DFT results

Calculations on BaSrRh2Si2 (P4mm) with r2SCAN+rVV10 yield a ρλ along the worst axis of 30.4 ×10⁻¹⁶ Ω m². Calculations on C14H32N2O8P2 (P-1) with r2SCAN+rVV10 shifted to the HSE06 gap yield a long-wavelength limit of the optical refractive index n_∞ of 1.62, a high-frequency relative permittivity of 2.63, a 589 nm refractive index of 1.64, a long-wavelength birefringence of 0.098, a birefringence Δn at 589 nm of 0.106 and an Abbe number (ν_d) of 46. With r2SCAN shifted to the HSE06 gap, we obtain for cubic Tl3NpO6 (Fm-3m) an α_dir(589 nm) of 3.7 per μm and a photovoltaic efficiency limit of a 0.5 μm film from direct optical transitions of 22.6 %. With r²SCAN, we obtain for CaAu7 (Fm-3m) a calcium electric field gradient (V_zz) of 0.00 ×10²¹ V/m². With r2SCAN+rVV10, we obtain for rhombohedral KAc2Cl7 (R-3m) a nearest-neighbour Ac–Cl distance of 2.84 Å and a nearest-neighbour K–Cl distance of 3.20 Å. With r2SCAN+rVV10, we obtain for monoclinic Ba6PS2At3 (C2/m) a nearest-neighbour Ba–P distance of 3.15 Å, a nearest-neighbour Ba–S distance of 3.16 Å and a nearest-neighbour Ba–At distance of 3.65 Å. With r²SCAN, we obtain for trigonal YScAu2Ga2 (P-3m1) a volume-normalized absorption cross section of a small nanosphere in water (400–700 nm) of 19 μm²/μm³ and a volume-normalized absorption cross section of a small nanosphere in water (700–1350 nm) of 5.9 μm²/μm³. With r2SCAN+U, we obtain for monoclinic Ni17O4(AsO6)2(AsO4)4 (P2/m) an electron DOS effective mass of 0.41 m0, an effective density of states in the conduction band at 300 K of 6.5e+18 cm^-3, a splitting between the lowest CB and the next like-spin CB of 0.16 eV, a hole effective mass of 11 m0, a hole density-of-states effective mass of 6.1 m0 and a 300 K effective density of valence-band states N_V of 3.7e+20 cm^-3. With r2SCAN with spin–orbit coupling, we obtain for monoclinic Al4GeO8 (C2/m) an energy separation of the spin-split valence bands of 0.00 meV, a spin-splitting coefficient α_VB of 0.00 eV Å, a conduction-band spin splitting of 0.00 meV and a coefficient α of the linear-in-k spin splitting in the conduction band of 0.00 eV Å. Calculations on NiAlTeO6 (P42nm) with r²SCAN yield a mean local plus induced spin moment per Ni atom of 0.95 Bohr magnetons. With r²SCAN, we obtain for rhombohedral LaPd4In2Ga (R-3m) an interband imaginary permittivity ε″ at 0.5 eV of 73, an interband imaginary permittivity ε″ at 0.75 eV of 42, an interband imaginary permittivity ε″ at 1 eV of 38, an interband imaginary permittivity ε″ at 1.25 eV of 20, an interband imaginary permittivity ε″ at 1.5 eV of 15 and an interband imaginary permittivity ε″ at 2 eV of 7.2. With r²SCAN, we obtain for tetragonal Hf2FeCoPt2Al2 (P-4m2) a magnitude of the spin contribution to the cobalt magnetic moment in the presence of SOC of 1.65 Bohr magnetons and a net μ_spin (SOC) of 1.60 μB per formula unit. Calculations on Cr2GeO4F2 (Pnma) with r2SCAN+U yield a conduction-band effective mass along c of 2.8 m0, an electron effective mass along the b axis of 3.1 m0 and an electron effective mass along a of 5.3 m0. Calculations on rhombohedral Rb2YIO6 (R-3m) with HSE06 yield a computed smallest valence-to-conduction band separation at the same k-point of 3.96 eV, a computed energy gap including spin-orbit interaction of 3.96 eV and a computed minimum direct band gap with spin-orbit coupling of 3.96 eV. With r2SCAN+rVV10, we obtain for monoclinic C12H9FN2O (Cc) an energy spacing of the two uppermost valence bands of 0.00 eV. With r²SCAN, we obtain for cubic trimanganese silicide (Mn3Si) (Fm-3m) a bulk modulus K of 194 GPa.